Within rVV10, TaMoCN [R3m] is found to have a calculated band-gap energy of 0.00 eV.